Computed values

compound	symmetry	theory	result
CaAl2C2	P-3m1	DFT-PBEsol	Debye temperature (elastic) 848.5 K
NbMoGe4	C2/m	DFT-PBEsol	formation energy from the elements -0.31 eV atom⁻¹